Computed values

When the ligand transfer F* + SnCl4 → Cl* + SnFCl3, which hands Cl to a top La atom (originally bonded to 9 F) on (0001) LaF3 surface (1.33 nm² slab cell) is calculated with r²SCAN+rVV10, the Bader charge of the reacting La atom at the transition state is 2.33 e, the Bader charge of the reacting F atom at the transition state is -0.80 e, the Bader charge of the reacting Sn atom at the transition state is 2.35 e and the Bader charge of the reacting Cl atom at the transition state is -0.69 e.